First-principles data

| Crystal | Symmetry | System | Theory | Remark | Result |
|---|---|---|---|---|---|
| otherwise H-covered Si(110) | - | reaction SiH3* + H* → SiH2* + H2(g) (elimination from an adsorbed fragment; the group's H leaves with the other site's H) at two bonded surface atoms (Si-SiH3 and Si-H), 1.25 nm² cell | rev-vdW-DF2//r2SCAN+rVV10 | not checked against measurements | activation barrier 2.39 eV |
| gas-phase dissociation GeF4(py)⁻ → GeF3(py) + F⁻ | - | py: pyridine | ωB97M-V//ωB97X-D3(BJ) | not checked against measurements | dissociation energy at 0 K 3.32 eV |
| amorphous SiO2 surface with a coverage of 4.1 OH/nm² | - | etch step (*O)3SiCl + HCl(g) + H2O(g) → (*O)2SiCl2 + *OH + H2O(g) (HCl breaking the Si-O back bond, with H2O as the proton's relay), initial d(Si-O) = 1.60, 1.62, 1.64 Å and d(Si-Cl) = 2.04 Å at the reacting Si, 1.64 Å bond broken, cell area 1.45 nm² | transition-state theory on HSE06-D3(BJ)//r2SCAN+rVV10 with a CCSD(T) cluster correction | r2SCAN+rVV10 missed its lab check on barriers; one patch of a glass that a learned potential made; one site of one small amorphous model; the reference surface relaxed to a lower form; the surface is metastable, as it has a lower form | log10 of the rate constant of crossing the barrier in s⁻¹ (from the adsorbed state, 25 °C) -10.6; log10 of the rate constant of crossing the barrier in s⁻¹ (from the adsorbed state, 250 °C) -1.2; log10 of the rate constant of crossing the barrier in s⁻¹ (from the adsorbed state, 600 °C) 3.8 |
| a-InGaZnO4 | - | O atom (bonded to 3 In and 1 Ga; 3.37 Å from the defect) at an O vacancy holding two H (charge +2; as one H on metal and a hydroxyl; the missing O was bonded to 1 In and 2 Ga; nearest metals Ga at 1.9 Å, Ga at 2.1 Å, In at 2.3 Å, Zn at 2.9 Å and Zn at 3.1 Å) | r²SCAN | not checked against measurements; a learned potential made the glass; includes a lasting rearrangement of the glass; without the cell's charged background, about 0.2 eV higher per unit of positive charge; with the core hole its sign may differ | initial-state O 1s binding-energy shift (relative to its element's mean in the defect-free film) 0.59 eV; initial-state O 1s binding-energy shift (relative to the same atom without the defect) -0.09 eV |
| aqueous cleavage of the In-N bond of [In(OH)3-NH2]⁻ (a cluster model of InN in an alkali) by acid hydrolysis with H3O⁺ | - | 3 additional explicit water molecules, 1 M etchant, hydrolysis | r2SCAN-D4/SMD//B3LYP-D4 | this method missed its lab check; includes the metal's uptake of water; the metal may hold too few waters | Gibbs energy of the reactant complex relative to the separated reactants (25 °C) -123.8 kJ/mol; Gibbs energy of the transition state relative to the separated reactants (In-N breaks, 25 °C) -79.4 kJ/mol; Gibbs energy of the product complex relative to the separated reactants (25 °C) -105.6 kJ/mol |
| gaseous ScEtCl2 | - | - | PBE0-D3(BJ) | - | dipole moment 3.04 D; HOMO energy -7.30 eV; computed HOMO-LUMO gap 5.12 eV; zero-point energy 170.9 kJ/mol; standard entropy at 298 K 382 J/(mol K); harmonic wavenumber of the strongest infrared band 511 cm-1 |
| (111)-oriented polar orthorhombic Hf0.5Zr0.5O2 (space group Pca2_1) between short-circuited (0001)-oriented titanium electrodes | - | single-domain ordered-alloy slab with 6 cation planes, hexagonal close-packed titanium strained to match it, abrupt contacts, P = 0 for cubic fluorite | r2SCAN+rVV10 | not checked against measurements; the electrode is strained by up to 7.9%; an electrode reconstructed | out-of-plane electric field in the film (negative if it opposes the polarization) 0.9 MV/cm |
| sapphire (Al2O3) | - | Cl_{O}-V_{Al} complex, charge -1, spin 1/2, about C1 symmetry, nucleus: Al with 6 O at 1.85 to 1.97 Å, 3.01 Å from the atom with the most spin | HSE06 | the isotropic part lacks core polarization | principal ²⁷Al hyperfine value (smallest in size) -1.23 MHz; principal ²⁷Al hyperfine value (middle in size) -3.08 MHz; principal ²⁷Al hyperfine value (largest in size) -3.41 MHz |
| wurtzite GaN with Lu on 16.7% of the cation sites | - | (0001) film at +1% biaxial strain, one quasi-random Ga40Lu8N48 cell, lowest unconstrained path found for polarization reversal in 48 formula units | r²SCAN | not checked against measurements | switching barrier 90.4 meV per formula unit |
| regular Si-Si bond with added H and Cl near the interface of SiO2 on Si(001) (model 2) | - | at a depth of 1.9 Å in the Si from interface 1 | r²SCAN | one site in one model; not checked against measurements | passivation reaction energy (negative if exothermic) exchanging atoms with H2 molecules and Cl2 molecules (Fermi level at mid-gap of Si) -1.28 eV; passivation reaction energy (negative if exothermic) from HCl (Fermi level at mid-gap of Si) -0.31 eV |
| amorphous In-Ga-Zn oxide (In:Ga:Zn = 5:1:3) | - | O atom (bonded to 3 In; 3.15 Å from the defect) at interstitial H (charge +1; as a hydroxyl; nearest metals In at 2.6 Å, Zn at 2.6 Å, In at 2.6 Å, In at 2.6 Å and In at 2.7 Å) | LAK on r2SCAN geometries | such values missed their lab check; a learned potential made the glass | quadrupole coupling C_Q of ¹⁷O -2.42 MHz |
| vacuum-separated ZrO2 (111) slab containing 5 cation planes and constructed from the non-centrosymmetric orthorhombic structure (space group Pca2_1) | - | ε_biaxial = -3%, bare slab, polar axis ∥ [001], +/− faces defined by as-cut P | r2SCAN+rVV10 | not checked against measurements; the film left that phase as it relaxed, and what it became depends on the search | effective coordination number in cation layer 1 (counted from the polarization's positive face) 6.5; effective coordination number in cation layer 2 (counted from the polarization's positive face) 7.2; effective coordination number in cation layer 3 (counted from the polarization's positive face) 7.0; effective coordination number in cation layer 4 (counted from the polarization's positive face) 7.2; effective coordination number in cation layer 5 (counted from the polarization's positive face) 6.5 |
| gas-phase ion-pair formation e⁻ + Ge(CH2Ph)Cl3 → Ge(CH2Ph)Cl2⁺ + Cl⁻ + e⁻ | - | - | PBE0-D3(BJ)//ωB97X-D3(BJ) | not checked against measurements | thermochemical threshold energy at 0 K 7.68 eV |
| (0001)-oriented β-Si3N4 with surface concentrations of 6.0 × 10¹⁴ NH2/cm² and 6.0 × 10¹⁴ NH/cm² | - | Si atom (in Cl5Si2; bonded to 2 Cl and Si, and to N of the surface) of the adsorbed product of the step N-H* + Si2Cl6 → N-Si(SiCl3)Cl2* + HCl (SiCl3 = trichlorosilyl), surface concentration Γ = 0.67 nm⁻² | HSE06 ΔSCF on r2SCAN+rVV10 geometries | not checked against measurements; the product may have lower forms | core-level Si 2p3/2 binding-energy shift (relative to Si bonded to 3 Cl and Si in gaseous Si2Cl6) -2.57 eV |
| a-Ga2O3 | - | Ga atom (bonded to 5 O; 3.87 Å from the defect) at an O vacancy holding one H (charge -1; as H on metal; the missing O was bonded to 3 Ga; nearest metals Ga at 1.8 Å, Ga at 1.9 Å, Ga at 2.4 Å, Ga at 3.3 Å and Ga at 3.6 Å) | LAK on r2SCAN geometries | such values missed their lab check; a learned potential made the glass; metals trap two of the electrons, and in HSE06 such forms are almost never as stable as charge +1; the sign means little, as η is near 1 | quadrupole coupling C_Q of ⁷¹Ga -16.6 MHz |
| ScNiSn | P-62m | r2SCAN structure | LAK + Boltzmann transport with a constant mean free path | the same calculation in r2SCAN missed its lab check; so anisotropic that a polycrystal's value can lie far from the mean; numerically unsure, as it hardly conducts in one direction | apparent carrier density from the size of the mean Hall coefficient at 295 K 0.310 ×10²² cm⁻³ |
| ZrO2 in the polar orthorhombic Pca2_1 structure with Gd replacing 6.25% and Ce replacing 3.12% of the cations, charge-balanced by vacancies on 1.56% of the O sites | - | 0 GPa, one Zr29Gd2CeO63 quasirandom supercell, spatially uniform +P to −P switching, tetragonal pathway | r2SCAN+rVV10 | 4f levels left out | volume per cation site (at the transition state) 34.58 Å³; computed band gap (at the transition state) 2.38 eV |
| gas-phase dissociative electron attachment e⁻ + ZnMe(tBu) → Zn(tBu) + CH3⁻ | - | - | B2GP-PLYP-D3(BJ)//ωB97X-D3(BJ) | not checked against measurements | thermochemical threshold energy at 0 K 2.92 eV |
| decomposition of adsorbed Al(C2H5)2Br to adsorbed Al(C2H5)Br and adsorbed C2H5 on Al/Sc-terminated Al3Sc(111) | - | - | rev-vdW-DF2 | this method puts whole depositions too far uphill | reaction energy (each species adsorbed separately) -0.09 eV |
| COOH(ads) → CO2(ads) + H(ads) on TiN(100) with mixed N/Ti termination | - | - | harmonic transition-state theory on RPBE//rev-vdW-DF2 | - | log10 of the forward rate constant in s⁻¹ (200 °C) -0.1; log10 of the forward rate constant in s⁻¹ (300 °C) 2.0; log10 of the forward rate constant in s⁻¹ (400 °C) 3.4; log10 of the backward rate constant in s⁻¹ (300 °C, per site at unit coverages) 3.6 |
| monoclinic HfO2 | P21/c, monoclinic | F_{O}-H_{i} complex, charge +1, spin 1/2, on the O site with 3 Hf at a mean 2.08 Å, about C1 symmetry, nucleus: Hf with 7 O at 2.05 to 2.24 Å, 3.34 Å from the atom with the most spin | r2SCAN on HSE06 geometries | hardly checked against measurements for such a metal; this charge is never the stable one; the orbital term is left out, and may be large; the isotropic part lacks core polarization | isotropic ¹⁷⁷Hf hyperfine coupling a 14.0 MHz; axial ¹⁷⁷Hf hyperfine coupling b (A∥ = a + 2b) -0.85 MHz |
| gas-phase dissociation ZnMe2(py)⁺ → ZnMe(py)⁺ + CH3 | - | py: pyridine | ωB97M-V//ωB97X-D3(BJ) | not checked against measurements | dissociation energy at 0 K 0.33 eV |
| SiHI* dissociation to SiH* + I* on Ni-terminated δ-Ni2Si(100) (cell axes ordered b < a < c) | - | - | optB88-vdW//rev-vdW-DF2 | not checked against measurements | reaction energy (each species adsorbed separately) -0.40 eV |
| wurtzite-type GaN with lutetium substituted on 8.33% of the cation sites | - | zero pressure, one Ga44Lu4N48 SQS | r²SCAN | not checked against measurements | longitudinal sound speed along c at open circuit 7.30 km/s |
| wurtzite-type AlN with lanthanum substituted on 25% of the cation sites | - | fully relaxed, single Al36La12N48 SQS, single domain | HSE06 | not checked against measurements | elastic constant C11 250 GPa; elastic constant C12 115 GPa; elastic constant C13 100 GPa; elastic constant C33 273 GPa; elastic constant C44 69 GPa |
| gas-phase protolysis Ni(CH2CHCH2)Cp + HI → NiCpI + CH3CHCH2 | - | - | r2SCAN-D4//ωB97X-D3(BJ) | the same calculation in ωB97M-V missed its lab check on activation energies | activation enthalpy at 298 K (from separated reactants, singlet path) 23.8 kJ/mol |
| surface species SiI2N(C(CH3)(NCH3))(CH3) on Si-terminated CoSi2(111) | - | - | rev-vdW-DF2 | this method missed its lab check | formation energy (against CH4(g), NH3(g), SiH4(g), HI(g) and H2(g)) 0.26 eV |
| a-InZnO (In:Zn = 1:3) | - | Zn atom (bonded to 4 O; 2.38 Å from the defect) at interstitial H (charge -1; as a hydroxyl; nearest metals Zn at 2.2 Å, Zn at 2.4 Å, Zn at 2.4 Å, In at 2.6 Å and Zn at 2.7 Å) | r²SCAN | not checked against measurements; a learned potential made the glass; it may ionize in a larger cell; metals trap two of the electrons, and in HSE06 such forms are almost never as stable as charge +1; includes a lasting rearrangement of the glass; without the cell's charged background, about 0.2 eV higher per unit of positive charge; with the core hole its sign may differ | initial-state Zn 1s binding-energy shift (relative to its element's mean in the defect-free film) -0.11 eV; initial-state Zn 1s binding-energy shift (relative to the same atom without the defect) -0.08 eV |
| 4H-SiC(0001) with each outermost Si atom capped by a single OH | - | reaction O-H* + Hf(NMe2)4 → O-Hf(NMe2)3* + HNMe2 (with further changes of bonds; Hf(NMe2)4 = tetrakis(dimethylamido)hafnium), 0.98 nm² periodic slab, gas held at 10 Pa | transition-state theory on optB88-vdW//r2SCAN+rVV10 | r2SCAN+rVV10 missed its lab check on sticking probabilities; no saddle was found; on the hexagonally stacked one of this polytype's two terraces | log10 of the reaction probability per collision (250 °C) 0.0 |
| cubic InP | F-43m, cubic | (110)[1-10] shear loading, all other σij = 0 | r²SCAN | on a k-mesh that may miss the band edges | computed band gap (at 17.5% shear strain) 0.57 eV; computed band gap (at 21% shear strain) 0.49 eV; computed band gap (at 24.5% shear strain) 0.40 eV; computed band gap (at 28% shear strain) 0.22 eV; computed band gap (at 31.5% shear strain) 0.00 eV; computed band gap (at 35% shear strain) 0.00 eV |
| LiPd2Sn | Fm-3m | - | RPBE | not checked against measurements; the lattice has imaginary phonons at 295 K in one or more functionals | electron-phonon coupling constant λ 0.435; transport electron-phonon coupling constant λ_tr 0.489; logarithmic average phonon energy ω_log 8.40 meV |
| the gas-phase dissociative electron attachment e⁻ + H3PO3 → HOPHO2⁻ + H | - | parent molecule: phosphonic acid | r2SCAN-D4//ωB97X-D3(BJ) | not checked against measurements | thermochemical threshold energy at 0 K 0.62 eV |